Q: What does ωB97X-D3(BJ) give for the transition state for the gas-phase abstraction reaction Ga(C<sub>2</sub>H<sub>5</sub>)<sub>3</sub> + Br → Ga(CH<sub>3</sub>CH)(C<sub>2</sub>H<sub>5</sub>)<sub>2</sub> + HBr (on the doublet surface)?
A: The absolute value of the imaginary frequency is 128 cm-1, the additional inter-reactant Ga–Br bond distance is 3.00 Å, the Mayer bond order of the extra gallium–bromine bond connecting the two reactant fragments is 0.16, the Hirshfeld charge of the first reactant fragment is -0.03 e and the net unpaired spin population on the atoms from the first reactant is 0.97.

Q: What does ωB97X-D3(BJ) give for the transition state for the gas-phase abstraction reaction RuH<sub>2</sub>(PF<sub>3</sub>)<sub>4</sub> + H → RuH(PF<sub>3</sub>)<sub>4</sub> + H<sub>2</sub> (on the doublet surface)?
A: The absolute value of the imaginary frequency is 462 cm-1, the Hirshfeld charge of the first reactant fragment is -0.01 e and the net unpaired spin population on the atoms from the first reactant is 0.17.

Q: What does ωB97X-D3(BJ) give for the first-order saddle point of the gas-phase ligand-exchange reaction Si(OCH<sub>3</sub>)<sub>4</sub> + SiH<sub>3</sub>N(CH<sub>3</sub>)<sub>2</sub> -> Si(N(CH<sub>3</sub>)<sub>2</sub>)(OCH<sub>3</sub>)<sub>3</sub> + SiH<sub>3</sub>OCH<sub>3</sub> (2-step reaction in the singlet state, step 2)?
A: The absolute value of the imaginary frequency is 136 cm-1 and the Hirshfeld charge of the first reactant fragment is -0.07 e.

Q: What does ωB97X-D3(BJ) give for the transition state of the gas-phase ligand exchange Pt(CH3)2(cod) + SiH(CH3)3 → PtH(CH3)(cod) + Si(CH3)4 (singlet path, step 2 of 2; cod: 1,5-cyclooctadiene)?
A: The absolute value of the imaginary frequency is 128 cm-1, the additional inter-reactant Pt–Si bond distance is 2.52 Å, the Mayer bond order of the extra platinum–silicon bond connecting the two reactant fragments is 0.38 and the Hirshfeld charge of the first reactant fragment is 0.08 e.

Task: estimate the ωB97X-D3(BJ) result for the transition state of the gas-phase reaction Hf(CH3O)(MeCp)2(CH3) + B(OH)(OSiH3)2 → Hf(OB(OSiH3)2)(CH3O)(MeCp)2 + CH4 (singlet path; second reactant: a molecular model of boron's hydroxyl; surface modeled: silica) (remark: another of the model's groups binds in the highest saddle, which may lie too low).
Answer: absolute value of the imaginary frequency 1246 cm-1, additional inter-reactant Hf–H bond distance 2.08 Å, Mayer bond order of the extra hafnium–hydrogen bond connecting the two reactant fragments 0.23, additional inter-reactant O–B bond distance 1.55 Å, Mayer bond order of the extra oxygen–boron bond connecting the two reactant fragments 0.71 and Hirshfeld charge of the first reactant fragment 0.45 e

Q: What does ωB97X-D3(BJ) give for the transition state of the gas-phase protolysis Ta(OH)2Cl3 + H2O → Ta(OH)3Cl2 + HCl (singlet path)?
A: The absolute value of the imaginary frequency is 342 cm-1 and the Hirshfeld charge of the first reactant fragment is 0.03 e.

Task: estimate the ωB97X-V result for the transition state of the gas-phase abstraction Ni(tmeda)Cl2 + NH2 → Ni(CH3N(CH2)CH2CH2N(CH3)CH3)Cl2 + NH3 (doublet path; tmeda: tetramethylethylenediamine) (remark: spin-contaminated).
Answer: absolute value of the imaginary frequency 1194 cm-1, additional inter-reactant Ni–N bond distance 1.93 Å, Mayer bond order of the extra nickel–nitrogen bond connecting the two reactant fragments 0.64, Hirshfeld charge of the first reactant fragment -0.07 e and net unpaired spin population on the atoms from the first reactant 0.53

Task: estimate the ωB97X-D3(BJ) result for the transition state of the gas-phase protolysis Ta((CH3)3CN)(N(CH3)2)3 + (CH3)2NNH2 → Ta(CH3N(CH3)NH)((CH3)3CN)(N(CH3)2)2 + HN(CH3)2 (singlet path).
Answer: absolute value of the imaginary frequency 1252 cm-1 and Hirshfeld charge of the first reactant fragment -0.10 e

Q: What does ωB97X-D3(BJ) give for the transition state of the gas-phase protolysis TaH2(NH2)Cp2 + NH3 → TaH(NH2)2Cp2 + H2 (singlet reaction channel)?
A: The absolute value of the imaginary frequency is 877 cm-1, the additional inter-reactant Ta–H bond distance is 2.00 Å, the Mayer bond order of the extra tantalum–hydrogen bond connecting the two reactant fragments is 0.26 and the Hirshfeld charge of the first reactant fragment is 0.07 e.

Task: estimate the ωB97X-D3(BJ) result for the transition state of the gas-phase abstraction Sc(MeCp)3 + CH3 → Sc(cyclo[C(CH2)CHCHCHCH])(MeCp)2 + CH4 (on the doublet surface).
Answer: absolute value of the imaginary frequency 1716 cm-1, Hirshfeld charge of the first reactant fragment 0.00 e and net unpaired spin population on the atoms from the first reactant 0.47

Q: What does ωB97X-D3(BJ) give for the first-order saddle point on the gas-phase protolysis pathway from SiHCl<sub>2</sub>OH + H<sub>2</sub>O to SiCl<sub>2</sub>(OH)<sub>2</sub> + H<sub>2</sub> (singlet reaction channel)?
A: The absolute value of the imaginary frequency is 1335 cm-1, the additional inter-reactant Si–H bond distance is 1.85 Å, the Mayer bond order of the extra silicon–hydrogen bond connecting the two reactant fragments is 0.18 and the Hirshfeld charge of the first reactant fragment is -0.16 e.

Task: estimate the ωB97X-D3(BJ) result for the transition state of the gas-phase ligand exchange Sn(N(CH3)2)4 + Si2H6 → SnH(N(CH3)2)3 + CH3N(CH3)SiH2SiH3 (singlet path).
Answer: absolute value of the imaginary frequency 87 cm-1, additional inter-reactant Sn–Si bond distance 3.04 Å, Mayer bond order of the extra tin–silicon bond connecting the two reactant fragments 0.14 and Hirshfeld charge of the first reactant fragment 0.21 e

Q: What does ωB97X-D3(BJ) give for the transition state of the gas-phase silylation Ru(Me-amd)2(CO)2 + SiH2Cl2 → Ru(Me-amd)(SiHCl2)(CO)2 + HMe-amd (singlet path; HMe-amd: N,N'-dimethylacetamidine, Me-amd: N,N'-dimethylacetamidinate)?
A: The absolute value of the imaginary frequency is 34 cm-1, the additional inter-reactant Ru–H bond distance is 1.71 Å, the Mayer bond order of the extra ruthenium–hydrogen bond connecting the two reactant fragments is 0.38, the additional inter-reactant N–Si bond distance is 2.03 Å, the Mayer bond order of the extra nitrogen–silicon bond connecting the two reactant fragments is 0.53 and the Hirshfeld charge of the first reactant fragment is 0.22 e.

Task: estimate the B3LYP-D4/C-PCM result for the second transition state (TS2) on the pathway in which OH⁻ attacks InCl<sub>2</sub>(H<sub>2</sub>O)-AsH<sub>2</sub> (a cluster representing InAs) in water and breaks its In–As bond (3 further explicit waters, etchant at 1 mol/L, hydrolysis; at this point: In-As breaks).
Answer: absolute value of the imaginary frequency 45 cm-1

Q: What does ωB97X-D3(BJ) give for the transition state of the gas-phase oxidative addition Ru(dmbd)(CO)2 + H2S → RuH(dmbd)(SH)(CO)2 (singlet path; dmbd: 2,3-dimethylbutadiene)?
A: The absolute value of the imaginary frequency is 656 cm-1 and the Hirshfeld charge of the first reactant fragment is 0.16 e.

Q: What does ωB97X-D3(BJ) give for the isolated-molecule transition state of the protolysis MoOCl<sub>3</sub> + (CH<sub>3</sub>)<sub>3</sub>CNH<sub>2</sub> → MoO((CH<sub>3</sub>)<sub>3</sub>CNH)Cl<sub>2</sub> + HCl (on the doublet surface)?
A: The absolute value of the imaginary frequency is 300 cm-1, the Hirshfeld charge of the first reactant fragment is -0.08 e and the net unpaired spin population on the atoms from the first reactant is 0.94.

Q: What does ωB97X-D3(BJ) give for the first-order saddle point on the gas-phase protolysis pathway from NbCl<sub>4</sub>I + HI to NbCl<sub>3</sub>I<sub>2</sub> + HCl (singlet reaction channel)?
A: The absolute value of the imaginary frequency is 637 cm-1 and the Hirshfeld charge of the first reactant fragment is -0.03 e.

Task: estimate the ωB97X-D3(BJ) result for the transition state of the gas-phase protolysis W(CH3)6 + HCOOH → W(HCOO)(CH3)5 + CH4 (singlet path).
Answer: absolute value of the imaginary frequency 1183 cm-1 and Hirshfeld charge of the first reactant fragment -0.01 e

Task: estimate the ωB97X-D3(BJ) result for the first-order saddle point on the gas-phase protolysis pathway from SiF<sub>4</sub> + H<sub>2</sub>O<sub>2</sub> to SiF<sub>3</sub>OOH + HF (singlet reaction channel).
Answer: absolute value of the imaginary frequency 787 cm-1 and Hirshfeld charge of the first reactant fragment -0.17 e